Calculated properties

[optB88-vdW//rev-vdW-DF2] IrCp(CO) adsorbed on Ir(111) (remark: the same calculation in rev-vdW-DF2 missed its lab check): formation energy relative to Ir(s), CH4(g), H2O(g) and H2(g) = 5.77 eV
[RPBE//rev-vdW-DF2] CH3CH(CH3)N adsorbate on CoSi2(111), Si-terminated (remark: the same calculation in rev-vdW-DF2 missed its lab check): ΔE_form with CH4, NH3 and H2 gases as the energy reference = 3.28 eV
[optB88-vdW//rev-vdW-DF2] adsorbed H atom on CO-precovered Ru(0001), CO precoverage 3.9 × 10¹⁴ cm⁻², 1.02 nm² cell (remark: the same calculation in rev-vdW-DF2 missed its lab check on clean surfaces): formation energy referenced to gas-phase H2 = -0.51 eV, coverage-induced change in adsorption energy from the clean surface (positive if weaker) = 0.05 eV
[optB88-vdW//rev-vdW-DF2] tmm adsorbed on Al-terminated θ-CuAl2(001), tmm: trimethylenemethane (remark: the same calculation in rev-vdW-DF2 missed its lab check): E_f (vs. CH4(g), H2(g)) = 2.34 eV
[r2SCAN+rVV10//rev-vdW-DF2] MoH2 on a tetragonal MoSi2(110) surface terminated by both Mo and Si atoms (remark: the same calculation in rev-vdW-DF2 missed its lab check): formation energy referenced to solid molybdenum and H2 gas = 0.26 eV
[RPBE//rev-vdW-DF2] atomic H adsorbed on Al/Ni-terminated NiAl(110) precovered with 2.4 (Cp) per nm², 1.64 nm² cell (remark: the same calculation in rev-vdW-DF2 missed its lab check on clean surfaces; the search may have missed a lower arrangement of the layer): formation energy referenced to gas-phase H2 = -0.15 eV
[RPBE//rev-vdW-DF2] CH2OH adsorbed on Rh(111) precovered with 6.0 CO per nm², 1.01 nm² cell (remark: the same calculation in rev-vdW-DF2 missed its lab check on clean surfaces): ΔE_form with CH4, H2O and H2 gases as the energy reference = 1.64 eV, coverage-induced change in adsorption energy from the clean surface (positive if weaker) = -0.11 eV
[RPBE//rev-vdW-DF2] SiCl2CH2CHCH2 adsorbed on Si-terminated NiSi2(111) (remark: the same calculation in rev-vdW-DF2 missed its lab check): energy of formation from CH4(g), SiH4(g), HCl(g) and H2(g) = 1.48 eV
[rev-vdW-DF2] TiNF2 on the mixed nitrogen/titanium-terminated TiN (100) surface (remark: this method missed its lab check): formation energy relative to Ti(s), HF(g), NH3(g) and H2(g) = -4.39 eV
[RPBE//rev-vdW-DF2] SiBr3* on Si-terminated t-WSi2(112) (remark: the same calculation in rev-vdW-DF2 missed its lab check): ΔE_form with HBr, SiH4 and H2 gases as the energy reference = -2.62 eV
[optB88-vdW//rev-vdW-DF2] SiH2SiH2 adsorbed on Si-terminated TiSi(210) (axes b < c < a) (remark: the same calculation in rev-vdW-DF2 missed its lab check): E_f (vs. SiH4(g), H2(g)) = -1.43 eV
[HSE06] STHs (O-O peroxide defect, q = +2) in a-Ga-Zn-O (Ga/Zn = 1/5), mean over sites at the top of the valence band, Fermi level at the conduction band minimum, against the perfect film (remark: a learned potential made the glass; not checked against measurements, and a related check on crystals missed): energy of formation for charge state +2 = 3.85 eV
[RPBE//rev-vdW-DF2] EtCp adsorbed on Ni/Si-terminated NiSi(111) (remark: the same calculation in rev-vdW-DF2 missed its lab check): E_f (vs. CH4(g), H2(g)) = 7.43 eV
[optB88-vdW//rev-vdW-DF2] Ru(cyclo[CCHCHCHCH])Cp adsorbed on Al-terminated RuAl(100) (remark: the same calculation in rev-vdW-DF2 missed its lab check): formation energy relative to Ru(s), CH4(g) and H2(g) = 9.97 eV
[RPBE//rev-vdW-DF2] SiClF2 adsorbed on Si-terminated C49-TiSi2(021) (axes a < c < b) (remark: the same calculation in rev-vdW-DF2 missed its lab check): energy of formation from HF(g), SiH4(g), HCl(g) and H2(g) = -3.14 eV
[rev-vdW-DF2] BBB adsorbate on Al3Ti(110), Al-terminated (remark: this method missed its lab check; the surface itself rearranges): E_f (vs. BH3(g), H2(g)) = -1.94 eV
[RPBE//rev-vdW-DF2] SiHCH3 adsorbed on Si-terminated Mo3Si(110) (remark: the same calculation in rev-vdW-DF2 missed its lab check; some starts fell apart, so it may be short-lived): ΔE_form with CH4, SiH4 and H2 gases as the energy reference = -0.32 eV
[r2SCAN] chlorine interstitial defect in a-In-Ga-O, In/Ga = 2/1, at a site where it rests at charge -1 as a chloride ion, with Cl bonded to In at 2.44 Å, In at 2.74 Å, Fermi level at the conduction band minimum, against ½Cl2 (remark: a learned potential made the glass; not checked against measurements; one site in one model; includes a lasting rearrangement of the glass): energy of formation for charge state -1 = -0.70 eV
[optB88-vdW//rev-vdW-DF2] Rh(CO) adsorbed on Si-terminated MnP-type RhSi(011) (axes b < a < c) (remark: the same calculation in rev-vdW-DF2 missed its lab check): formation energy relative to Rh(s), CH4(g), H2O(g) and H2(g) = 1.21 eV
[r2SCAN+rVV10//rev-vdW-DF2] Rh(C2H4)2 on the mixed aluminum/rhodium-terminated RhAl (110) surface (remark: the same calculation in rev-vdW-DF2 missed its lab check): formation energy relative to Rh(s), CH4(g) and H2(g) = 3.44 eV
[HISS] substitutional Cl at the O site in a-InGaZnO with In:Ga:Zn = 2:1:1, at an O site originally bonded to Ga at 1.84 Å, Zn at 1.86 Å, In at 2.14 Å, Fermi level at the conduction band minimum, against ½Cl2 and ½O2 (remark: a learned potential made the glass; not checked against measurements; one site in one model): energy of formation for charge state -1 = 2.20 eV
[HISS] interstitial H near the Si3N4/Si(001) interface, 4.3 Å into the amorphous Si3N4 from interface 2, bonded to 1 N at charge +1, bonded to 1 Si at charge -1, Fermi level at the VBM of Si, against H2 molecules (remark: one site in one model; not checked against measurements): formation energy for a defect charge of +1 = -0.73 eV, formation energy for a defect charge of 0 = 2.41 eV, formation energy for a defect charge of -1 = 1.79 eV
[r2SCAN+rVV10//rev-vdW-DF2] Mo(CH2CCH2) adsorbate on Mo(321) (remark: the same calculation in rev-vdW-DF2 missed its lab check): formation energy relative to Mo(s), CH4(g) and H2(g) = 2.39 eV
[r2SCAN+rVV10//rev-vdW-DF2] AlBrI3 adsorbed on Al-terminated γ-TiAl(110) (remark: the same calculation in rev-vdW-DF2 missed its lab check; the slab's lower magnetic state isn't used): formation energy relative to Al(s), HBr(g), HI(g) and H2(g) = -6.11 eV
[rev-vdW-DF2] CH adsorbed on Al/Sc-terminated Al3Sc(111) precovered with 13.8 Al per nm², 1.16 nm² cell (remark: this method missed its lab check on clean surfaces): E_f (vs. CH4(g), H2(g)) = 0.66 eV, coverage-induced change in adsorption energy from the clean surface (positive if weaker) = -0.64 eV
[HSE06] interstitial O in amorphous In-Ga-Zn oxide (In:Ga:Zn = 5:1:3), at a site where it rests at charge 0 as a peroxide ion, with O bonded to In at 2.17 Å, In at 2.21 Å, and O bonded to Zn at 2.00 Å, Zn at 2.07 Å, Zn at 2.19 Å, Fermi level at the conduction band minimum, against ½O2 (remark: a learned potential made the glass; not checked against measurements, and a related check on crystals missed; one site in one model): energy of formation for charge state 0 = 0.83 eV, energy of formation for charge state -2 = -1.01 eV
[RPBE//rev-vdW-DF2] Ni(CH2CHCH2) adsorbed on Ni(111) (remark: the same calculation in rev-vdW-DF2 missed its lab check): formation energy relative to Ni(s), CH4(g) and H2(g) = 3.77 eV
[DD-PBE0] substitutional Cl at the O site in low-density amorphous InGaZnO4 (ρ = 5.53 g/cm³), at an O site originally bonded to Ga at 1.87 Å, In at 2.11 Å, In at 2.24 Å, In at 2.42 Å, Fermi level at the conduction band minimum, against ½Cl2 and ½O2 (remark: a learned potential made the glass; not checked against measurements; one site in one model): energy of formation for charge state -1 = 3.19 eV
[HSE06 (relaxed in HSE06)] interstitial O in non-crystalline In2O3, at a site where it rests at charge 0 as a peroxide ion, with O bonded to In at 2.22 Å, In at 2.28 Å, In at 2.34 Å, and O bonded to In at 2.15 Å, In at 2.51 Å, Fermi level at the conduction band minimum, against ½O2 (remark: a learned potential made the glass; not checked against measurements, and a related check on crystals missed; one site in one model): energy of formation for charge state 0 = 0.48 eV, energy of formation for charge state -1 = 0.27 eV, energy of formation for charge state -2 = -0.43 eV
[r2SCAN+rVV10//rev-vdW-DF2] CH3NCH adsorbed on Co(0001) (remark: the same calculation in rev-vdW-DF2 missed its lab check): ΔE_form with CH4, NH3 and H2 gases as the energy reference = 2.16 eV
[HSE06] F on O's site in amorphous In-Zn oxide (In:Zn = 1:2), at an O site originally bonded to Zn at 1.95 Å, In at 2.15 Å, In at 2.23 Å, Zn at 2.46 Å, In at 2.48 Å, Fermi level at the conduction band minimum, against ½F2 and ½O2 (remark: a learned potential made the glass; not checked against measurements; one site in one model): energy of formation for charge state +1 = -1.34 eV, energy of formation for charge state -1 = 1.55 eV
[rev-vdW-DF2] Ta(HBr)(NH2)Br adsorbed on the N-terminated (10-11) surface of ε-TaN (remark: this method missed its lab check): formation energy relative to Ta(s), HBr(g), NH3(g) and H2(g) = -3.71 eV